DFT results

formula & symmetry & case & functional & work function φ [eV] \\
\hline
Ta4Fe4Si7 & I4/mmm & (101) surface, ending in half a plane of Fe over Ta2Si2 & r2SCAN meta-GGA & 4.2 \\
Dy1 Ga1 Pd2 (101) & Pnma & terminated by Dy over Dy and Pd$_{2}$Ga & r2SCAN meta-GGA & 3.2 \\
Sc3Cu4Si4 & Immm & (001) surface, ending in Sc over 2 Cu & r2SCAN meta-GGA & 3.0 \\
Al7 Mg5 O16 (100) & P2/m & terminated by half a layer of O over MgAl, 2 O and Mg$_{2}$Al$_{2}$O$_{4}$ & r2SCAN meta-GGA & 5.8 \\